Computed values

With r²SCAN, we obtain for Cu2Si3P5 (Cm) a ΔH<sub>f</sub> of -0.2 eV/atom. With the Bethe-Salpeter equation (on r²SCAN's bands), we obtain for HgBeCl3 (P-1) an E<sub>b</sub>^BSE (lowest singlet exciton) of 0.973 eV, a splitting between the lowest singlet and the lowest bright exciton of 0.000 meV, an energy of the first non-dark singlet exciton relative to the lowest singlet of 0.000 meV, a total oscillator strength per unit volume of the lowest-energy bright exciton of 3.20 per nm³, an oscillator strength f of the lowest-energy bright exciton, maximized over light polarization of 9.6 per nm³ and a singlet–triplet exchange splitting of the lowest exciton of 672.0 meV. With r²SCAN, we obtain for Ti<sub>2</sub>GaNaO<sub>2</sub> (P-3m1) a max. atomic moment of 0.28 Bohr magnetons, a net magnetization of 0.00 T, a modulus of the electron spin polarization P(E<sub>F</sub>) of 0.0 % and a lowest energy among non-FM spin configurations, referenced to FM of -8 meV per magnetic atom. With r²SCAN+rVV10, we obtain for Pb<sub>2</sub>NaIO<sub>6</sub> (P2<sub>1</sub>/c) a computed minimum direct band gap of 3.51 eV.